crystal & space group & theory & G$_{H}$ [GPa] & isotropic Young's modulus in the Voigt–Reuss–Hill (VRH) scheme [GPa] & polycrystalline Poisson's ratio ν (Hill average) & longitudinal wave speed c$_{L}$ in a polycrystal [km/s] & transverse elastic wave velocity in the polycrystal [km/s] & elastic Debye temperature θ$_{D}$ [K] \\
\hline
Sc$_{6}$Se$_{2}$S$_{3}$ & C2/m & PET-MAD-S 1.6 (machine-learned potential) & 57.22 & 140.3 & 0.226 & 6.329 & 3.767 & 460.4 \\